DFT results

Within PBEsol, Ni at the coincidence interface of Cu(111) with bcc Ta(110) (one solute atom per 0.78 nm², matched at 14:10 surface cells, rotated by 10.2°, Ta strained by 3.1% and -2.7%) (remark: the same calculation in r2SCAN missed its lab check; an idealized interface, with no sites tried inside the Ta; the conductor would break within itself first) is found to have an effect of solute on work of separation, per solute atom, Rice-Wang (positive = cohesion-enhancing, negative = embrittling), Ta-side fracture surface carrying the solute of 0.14 eV.
The reaction N-H* + Mo(NMe2)4 → N-Mo(NMe2)3* + HNMe2 (Mo(NMe2)4 = tetrakis(dimethylamido)molybdenum) on AlN(0001) with θ(NH$_{2}$) = 0.75 and θ(NH$_{3}$) = 0.25 per top-layer Al atom (surface cell area 1.00 nm², p = 10 Pa) was studied in transition-state theory on rev-vdW-DF2//r²SCAN+rVV10 (remark: this method missed its lab check on sticking probabilities; a lower path may exist; a structure isn't fully relaxed; crowded by its periodic images; its electronic state is in doubt; the polar slab has an unscreened field), where its common logarithm of the net per-site reaction rate in s⁻¹ at 150 °C, competition from other reactions ignored equals -19.0, its common logarithm of the net per-site reaction rate in s⁻¹ at 250 °C, competition from other reactions ignored equals -16.3, its common logarithm of the net per-site reaction rate in s⁻¹ at 350 °C, competition from other reactions ignored equals -14.4 and its common logarithm of the net per-site reaction rate in s⁻¹ at 450 °C, competition from other reactions ignored equals -13.0.
A neutral Ga atom on Si's site in clean Si(001)-2×1 (4-dimer supercell) (cell cross-section 1.18 nm² parallel to the surface) was studied in HSE06-D3(BJ)//r²SCAN+rVV10 (remark: r2SCAN+rVV10 missed its lab check; may include the trapping of the dopant's carrier), where its energy of the atom in the sixth layer relative to the ninth layer equals -0.03 eV.
the formation of the PI$_{2}$⁺/I⁻ ion pair in electron collisions with free PI$_{3}$ molecules was studied in CCSD(T)//ωB97X-D3(BJ) (remark: not checked against measurements), where its thermochemical threshold E$_{th}$(0 K) equals 6.91 eV.
Within ωB97X-D3(BJ), gaseous TaO2Cl⁻ (doublet, anion of: chlorodioxotantalum) is found to have a center–ligand internuclear distance R(Ta–O) of 1.762 angstrom, a Ta–Cl distance of 2.407 angstrom, a Cl–Ta–O valence angle of 118 ° and an angle O-Ta-O of 112 °.
the gas-phase dissociative electron attachment e⁻ + Ga(Me-amd) → Ga + Me-amd⁻ (Me-amd: N,N'-dimethylacetamidinato) was studied in r²SCAN-D4//ωB97X-D3(BJ) (remark: not checked against measurements), where its thermochemical threshold E$_{th}$(0 K) equals 1.97 eV.
Within PBEsol + harmonic transition-state theory on rescaled r²SCAN geometries and vibrations, nitrogen diffusing interstitially in IrAl (Pm-3m) (exposed to NH$_{3}$ and H$_{2}$ at 1 bar each, extrapolated from infinite dilution, ignoring compound formation) (remark: not checked against measurements; the real crystal is probably full of vacancies, unlike this ideal one) is found to have a base-10 logarithm of the permeability in atoms per meter per second at 100 °C of -35.8, a base-10 logarithm of the permeability in atoms per meter per second at 400 °C of -9.1 and a base-10 logarithm of the permeability in atoms per meter per second at 800 °C of 3.5.
Within rev-vdW-DF2, CH3NH adsorbed on Si-terminated tetragonal WSi2(112) is found to have a nearest surface Si distance from adsorbate N of 1.72 angstrom, an internal C-H bond length of the adsorbate of 1.10 angstrom, an internal C-N bond length of the adsorbate of 1.46 angstrom and an internal N-H bond length of the adsorbate of 1.02 angstrom.